DFT results

r²SCAN+rVV10 predicts that tetragonal Cd2ZnTe2Se in I-4m2 has an E_f of -0.58 eV per atom.

r2SCAN meta-GGA gives MgCd4O5 in P3m1 an E_f of -1.49 eV per atom.

r²SCAN+rVV10 gives tetragonal SrAgTeF in P4/nmm an E_f of -2.17 eV per atom.

r²SCAN+rVV10 gives orthorhombic MgHgSe2 in Pmn2_1 an E_f of -0.83 eV per atom.

r²SCAN+rVV10 gives trigonal Rb3Y(BO3)2 in P-3m1 an E_f of -2.70 eV per atom.

r2SCAN meta-GGA gives tetragonal Hf3Tc2In in P4/mmm an E_f of -0.51 eV per atom.

r2SCAN meta-GGA gives cubic HfZrMo4 in F-43m an E_f of -0.15 eV per atom.

HSE06 hybrid DFT gives NaCd2InTe4 in I-42m an E_f of -0.65 eV per atom.

optB86b-vdW gives cotunnite-type SrH2 in Pnma an E_f of -0.65 eV per atom. In experiments on SrH2 (Pnma), the formation enthalpy is -180.5 kJ/mol (298 K).

r2SCAN meta-GGA gives orthorhombic LiSi2N3 in Cmc2_1 an E_f of -1.32 eV per atom.

r2SCAN meta-GGA gives triclinic NaCa3MgFeSi4O14 in P1 an E_f of -2.97 eV per atom.

rev-vdW-DF2 gives tetragonal KCuSe2 in P4/mbm (spin-paired calculation) an E_f of -0.56 eV per atom.

r²SCAN+rVV10 gives orthorhombic KAg2TaSe4 in Ama2 an E_f of -0.73 eV per atom.

r²SCAN+rVV10 predicts that tetragonal Cd4TeSeS2 in I-4 has an E_f of -0.69 eV per atom.

r2SCAN meta-GGA gives Pd2AgBi in Fm-3m an E_f of -0.19 eV per atom.

r²SCAN+rVV10 gives orthorhombic Sb3AsS6 in Pmn2_1 an E_f of -0.26 eV per atom.